Bi<sub>2</sub>Ru<sub>2</sub>O<sub>7</sub>(110) [Fd-3m]/AlSb(110) [F-43m] junction; r2SCAN+rVV10 (remark: this method failed a lab check: work of separation); work of separation: 1.38 J/m²